DFT results

compound; symmetry; system; theory; remark; result
reaction MoCp(CO)(NO)* → MoCp(NO)* + CO* on Mo(111); -; -; rev-vdW-DF2; "this method missed its lab check; a reactant or product has no intact minimum; further bonds break past the saddle"; Ea from the adsorbed reactant 0.12 eV
NH2N* dissociation to NHN* + H* at the (111) surface of iridium; -; -; harmonic transition-state theory on r2SCAN+rVV10//rev-vdW-DF2; the same calculation in rev-vdW-DF2 missed its lab check on barriers; "log10 of the forward rate constant in s⁻¹ at 200 °C 3.4; log10 of the forward rate constant in s⁻¹ at 300 °C 5.2; log10 of the forward rate constant in s⁻¹ at 400 °C 6.4; log10 of the reverse rate coefficient in s⁻¹ per surface site at 300 °C, for unit coverages of the reacting species 3.4"
gas-phase dissociation InH2(NMe3)⁻ → InH(NMe3) + H⁻; -; -; ωB97M-V//ωB97X-D3(BJ); not checked against measurements; E_diss at 0 K 1.83 eV
α-quartz SiO2; P3221; N on O's site, charge +1, spin 1, about C1 symmetry, nucleus: Si with 3 O at 1.58 to 1.59 Å and 1 N at 1.80 Å, 1.8 Å from the atom with the most spin; PBEsol on HSE06 geometries; "HSE06, which gave the structure, may spread the hole too far; the isotropic part lacks core polarization"; "A_iso(²⁹Si) 21.3 MHz; ²⁹Si anisotropic hyperfine parameter b (with A∥ = a + 2b) -0.70 MHz"
low-density a-InGaZnO4 (ρ = 4.75 g/cm³); -; "Ga atom (neighbours O at 1.73, 1.79 and 1.81 Å; nearest metal Ga at 2.96 Å; 2.45 Å from the defect) at an O vacancy (charge +2; the missing O was bonded to 1 In and 1 Ga; nearest metals In at 2.4 Å, Ga at 2.5 Å, In at 3.0 Å, Ga at 3.3 Å and Zn at 3.3 Å)"; DFT (r2SCAN); "such values missed their lab check; a learned potential made the glass; includes a lasting rearrangement of the glass"; "NQCC C_Q for Ga-71 60.0 MHz; ηQ 0.41"
Si dangling bond (backed by two N and one O) with added OH near the interface of Si4O5N2 on Si(001); -; distance from interface 1 into the amorphous Si4O5N2: 4.1 Å; DFT (r2SCAN); "one site in one model; shallow levels aren't counted; a lower structure may be missing"; stable defect charge state q from VBM to CBM of Si 0.00 e
beta-Si3N4; P63/m; O on N's site, 2c (on the threefold axis) N site, charge +1, no free-carrier scattering, 1e20 defects/cm³, averaged over directions; PBEsol (partly with r2SCAN force constants) + T-matrix and Boltzmann transport; "the same calculation in r2SCAN missed its lab check on dopants that give free carriers; the defect's scattering is probably a little low; this method makes the pure crystal's conductivity far too high; a defect's relative effect may be much too large"; κL reduction at 300 K 8.1 %
the reaction CH2OH* → CHOH* + H* on Co(0001); -; -; rev-vdW-DF2; this method missed its lab check; Ea from the adsorbed reactant 0.42 eV
initially clean rutile SnO2(110) with 3.1 O atoms per nm² each replaced by 2 Cl atoms; -; 1.29 nm² supercell; r2SCAN+rVV10; sensitive to the slab's thickness; "mean Bader charge of added Cl bonded to 2 Sn -0.55 e; mean Cl-Sn bond length for added Cl bonded to 2 Sn 2.485 Å"
Cr adatom on free-standing graphene with a tetravacancy (one C and its three nearest neighbours removed); -; -; r2SCAN+rVV10; "not checked against measurements; the atom falls into the opening, which then holds it; leaving the opening costs more"; permeation barrier across the sheet, referenced to the landing site 0.00 eV
amorphous In-Ga oxide (In:Ga = 1:2); -; "In atom (neighbours O at 2.14, 2.16, 2.20, 2.35 and 2.54 Å; nearest metal In at 3.05 Å; 2.26 Å from the defect) with the most spin in its sphere at an O vacancy (charge +1; the missing O was bonded to 4 In; nearest metals In at 2.2 Å, In at 2.3 Å, In at 2.3 Å, Ga at 3.3 Å and Ga at 3.6 Å)"; HSE06 on r2SCAN geometries; "not checked against measurements; a learned potential made the glass; it may ionize in a larger cell; this method's Ga and In couplings were 30 to 70% too small in two measured radicals; the isotropic part lacks core polarization; this form is never the stable one in HSE06"; "A_iso(¹¹⁵In) 2717 MHz; principal value of A(¹¹⁵In) with the smallest magnitude 2673 MHz; intermediate-magnitude principal value of the ¹¹⁵In hyperfine tensor 2675 MHz; ¹¹⁵In hyperfine interaction along the principal axis of strongest coupling 2805 MHz"
lanthanum- and cerium-doped Pca2_1 Hf0.5Zr0.5O2 with the two dopants on 6.25% and 3.12% of the cation sites respectively and 1.56% of the O sites vacant for charge compensation; -; zero external stress, random alloy modelled by one Zr15Hf14La2CeO63 SQS; DFT (r2SCAN); -; "one third of the trace of the static dielectric tensor at fixed strain 25.7; low-frequency dielectric constant along [100], the long axis, at constant strain 22.1; ε22^S (static) 27.1; static dielectric constant along the polar c axis at fixed strain 27.8"